Formula & Case & Theory & Remark & log10 of the rate constant in s⁻¹ from the pre-reaction complex at 25 °C & log10(r/s⁻¹) for the per-bond rate r at 25 °C and an equilibrium gas pressure of 1 bar \\
\hline
amorphous Hf2Si2O5N2 & reaction Si-O + HF → Si-F + H-O of one molecule with one Si-O bond, at one 1.68 Å bond picked as typical, with the attacked Si bonded to 2 O and 2 N, and the leaving O to 1 Si and 2 Hf at angles of 92° and 127° to the bond & transition-state theory on r²SCAN+rVV10 & not checked against measurements; a learned potential made the glass; other bonds change too; may be several orders of magnitude too high; the search is unsure in glasses with a metal; the highest of 2 saddles; the attacked bond doesn't fully break; a higher saddle may lie on the way; no tunnelling or back reaction & -5.8 & -6.5 \\